P21/c lanthanum oxyorthosilicate (100) grown on Im-3m tantalum(100) was studied in r2SCAN+rVV10 (remark: carriers leaked into the film; this method missed its lab check), where its electronic permittivity of the film along the normal equals 3.69.
Fm-3m zirconia(111) grown on ML hafnium disulfide was studied in r2SCAN+rVV10 (remark: this method missed its lab check), where its electronic permittivity of the film along the normal equals 5.34.
Within r2SCAN+rVV10, P4/nmm lanthanum oxyfluoride (001) grown on Fm-3m platinum(100) (remark: this method missed its lab check) is found to have an electronic permittivity of the film along the normal of 3.15.
Pm-3m strontium titanate (110) (distorted by relaxation) grown on P42/mnm ruthenium dioxide (100) was studied in r2SCAN+rVV10 (remark: this method missed its lab check), where its electronic permittivity of the film along the normal equals 5.53.
Within r2SCAN+rVV10, Fd-3m magnesium aluminate (100) grown on Fm-3m vanadium nitride (100) (remark: this method missed its lab check) is found to have an electronic permittivity of the film along the normal of 2.94.
Within r2SCAN+rVV10, Pca21 zirconia(100) grown on P42/mnm molybdenum dioxide (001) (remark: this method missed its lab check) is found to have an electronic permittivity of the film along the normal of 4.90.
Within r2SCAN+rVV10, Pbca hafnium oxide (011) grown on Fm-3m platinum(111) (remark: this method missed its lab check) is found to have an electronic permittivity of the film along the normal of 4.80.
Fm-3m SrF2(111) on monolayer MoS2 was studied in r2SCAN+rVV10 (remark: this method missed its lab check), where its electronic permittivity of the film along the normal equals 2.18.
Within r2SCAN+rVV10, P63/m silicon nitride (0001) grown on Fm-3m cobalt disilicide (111) (remark: this method missed its lab check) is found to have an electronic permittivity of the film along the normal of 4.10.
C2/c yttrium orthosilicate (20-1) grown on Im-3m tantalum(110) was studied in r2SCAN+rVV10 (remark: this method missed its lab check), where its electronic permittivity of the film along the normal equals 3.35.
Within r2SCAN+rVV10, Fm-3m hafnium oxide (111) (distorted by relaxation) grown on Fm-3m niobium nitride (100) (remark: this method missed its lab check) is found to have an electronic permittivity of the film along the normal of 4.85.
Within r2SCAN+rVV10, Pmc21 AlGaN2(010) grown on P63/mmc cobalt(10-11) (remark: this method missed its lab check) is found to have an electronic permittivity of the film along the normal of 4.75.
Pm-3m lanthanum aluminate (110) grown on Fm-3m nickel disilicide (110) was studied in r2SCAN+rVV10 (remark: this method missed its lab check), where its electronic permittivity of the film along the normal equals 4.47.
Within r2SCAN+rVV10, Pnma yttrium orthoaluminate (001) grown on Fm-3m rhodium(110) (remark: this method missed its lab check) is found to have an electronic permittivity of the film along the normal of 3.94.
P-3m1 Ca(OH)2(0001) on P63/mmc Ru(0001) was studied in r2SCAN+rVV10 (remark: this method missed its lab check), where its electronic permittivity of the film along the normal equals 2.49.
Within r2SCAN+rVV10, P4/nmm lanthanum oxyfluoride (001) grown on Pm-3m ruthenium aluminide (100) (remark: carriers leaked into the film; this method missed its lab check) is found to have an electronic permittivity of the film along the normal of 3.15.
Pnma lanthanum scandate (100) grown on Fm-3m iridium(100) was studied in r2SCAN+rVV10 (remark: this method missed its lab check), where its electronic permittivity of the film along the normal equals 4.65.
Within r2SCAN+rVV10, Pnma SrZrO3(001), distorted by relaxation, on Im-3m Nb(110) (remark: carriers leaked into the film; this method missed its lab check) is found to have an electronic permittivity of the film along the normal of 4.31.
Within r2SCAN+rVV10, P42/nmc hafnium oxide (100) (distorted by relaxation) grown on Pm-3m nickel monoaluminide (110) (remark: this method missed its lab check) is found to have an electronic permittivity of the film along the normal of 4.88.
P21/c hafnium oxide (10-1) grown on Pnma nickel monosilicide (011) was studied in r2SCAN+rVV10 (remark: this method missed its lab check), where its electronic permittivity of the film along the normal equals 4.43.
Pca21 hafnium oxide (100) grown on Fm-3m tantalum nitride (100) was studied in r2SCAN+rVV10 (remark: this method missed its lab check), where its electronic permittivity of the film along the normal equals 4.64.
Pnma strontium zirconate (010) grown on Fm-3m iridium(100) was studied in r2SCAN+rVV10 (remark: this method missed its lab check), where its electronic permittivity of the film along the normal equals 4.25.
Within r2SCAN+rVV10, P63/mmc boron nitride (0001) grown on ML tin disulfide (remark: this method missed its lab check) is found to have an electronic permittivity of the film along the normal of 2.73.
Within r2SCAN+rVV10, C2/c Y2SiO5(11-1) on P63/mmc Ru(10-11) (remark: this method missed its lab check) is found to have an electronic permittivity of the film along the normal of 3.34.